First-principles data

Q: What does r2SCAN+rVV10 with HSE06 band edges give for the SiSe<sub>2</sub>(010) (Ibam)/Ge(110) (Fd-3m) interface, lattice match 2?
A: The valence band offset of SiSe<sub>2</sub> with respect to Ge is -1.90 eV and the conduction band offset of SiSe<sub>2</sub> with respect to Ge is 0.0846 eV.

Q: What does r2SCAN+rVV10 give for W(110) (Im-3m)/BaAgSb(11-20) (P6<sub>3</sub>/mmc), lattice match 2?
A: The closest atomic contact across the interface is 2.67 Å and the interface dipole Δ is 1.85 eV.